formula, symmetry, case, theory, calculated bandgap [eV]
Ca₅P₈, C2/m, -, DSH, 2.0
ordered Al₀.₇₅In₀.₂₅As, P4̄3m, at a pressure of 1.5 GPa, hybrid DFT (HSE06), 2.2
MgAl₂GeN₄, I4̄2m, -, OFR2, 3.4
delafossite copper aluminum oxide, R3̄m, -, rev-vdW-DF2, 1.9